Within DFT-r2SCAN, the (10$\bar{1}$1) trigonal Ir$_2$O$_6$Sr surface (P$\bar{3}$1m) is found to have a surface energy of 0.87 J m-2. the (01$\bar{1}$3) trigonal HfN$_3$Ti$_2$ surface (P$\bar{3}$m1) was studied in DFT-r2SCAN, where its surface energy equals 1.88 J m-2. the (130) orthorhombic Ca$_4$MgS$_5$ surface (Immm) was studied in DFT-r2SCAN, where its surface energy equals 0.63 J m-2. the (20$\bar{1}$) monoclinic I$_5$SbSc$_4$ surface (C2/m) was studied in DFT-PBEsol, where its surface energy equals 0.23 J m-2. the (02$\bar{2}$1) rhombohedral CsH$_3$Sn surface (R3m) was studied in r2SCAN+rVV10, where its surface energy equals 0.15 J m-2. the (021) orthorhombic InK$_5$Se$_4$ surface (Pbca) was studied in r2SCAN+rVV10, where its surface energy equals 0.32 J m-2. the (100) tetragonal Ba$_3$S$_5$Zr surface (P4/mmm) was studied in r2SCAN+rVV10, where its surface energy equals 0.58 J m-2. The (10-1) surface of Ca2Te7O16 (C2) was studied in DFT-r2SCAN, where its surface energy equals 0.43 J m-2. the (110) cubic Tc$_2$VW surface (Fm$\bar{3}$m) was studied in DFT-PBEsol, where its surface energy equals 3.16 J m-2. The (021) surface of BiSn2Te3 (Cmcm) was studied in r2SCAN+rVV10, where its surface energy equals 0.33 J m-2. the (100) orthorhombic IrO$_{16}$Ru$_7$ surface (Immm) was studied in DFT-r2SCAN, where its surface energy equals 1.35 J m-2. The (001) surface of FeNiSi2 (P21) was studied in DFT-r2SCAN, where its surface energy equals 1.83 J m-2. the (210) orthorhombic MnRuSn surface (Pnma) was studied in DFT-r2SCAN, where its surface energy equals 1.29 J m-2. the (112) tetragonal AuH$_3$K surface (I4/mmm) was studied in r2SCAN+rVV10, where its surface energy equals 0.32 J m-2. Within DFT-r2SCAN, the (100) monoclinic Ge$_2$Ir$_2$La$_4$Sn$_3$ surface (C2/m) is found to have a surface energy of 0.76 J m-2. The (10-12) surface of CoNi2Si6 (P-3m1) (no spin) was studied in DFT-r2SCAN, where its surface energy equals 1.48 J m-2. Within r2SCAN+rVV10, the (10$\bar{1}$0) wurtzite gallium antimonide surface (P6$_3$mc) is found to have a surface energy of 0.59 J m-2. the (210) tetragonal PbTe$_3$ surface (P4/mmm) was studied in r2SCAN+rVV10, where its surface energy equals 0.39 J m-2. The (20-21) surface of HgCd2 (P63/mmc) was studied in r2SCAN+rVV10, where its surface energy equals 0.61 J m-2. The (11-26) surface of In3Al2BiSb4 (R3m) was studied in r2SCAN+rVV10 (remark: perhaps lowered by a distortion), where its surface energy equals 0.73 J m-2. The (321) surface of Os4AlSi3 (Im-3m) was studied in DFT-PBEsol, where its surface energy equals 2.57 J m-2. the (100) cubic CdHgIn$_4$Se$_8$ surface (F$\bar{4}$3m) was studied in DFT-r2SCAN (remark: may be polar), where its surface energy equals 0.42 J m-2. Within DFT-r2SCAN, the (001) tetragonal B$_2$BaIr$_2$ surface (I4/mmm) is found to have a surface energy of 0.89 J m-2. Within DFT-r2SCAN, the (11-20) surface of CsZnF3 (P63/mmc) is found to have a surface energy of 0.50 J m-2.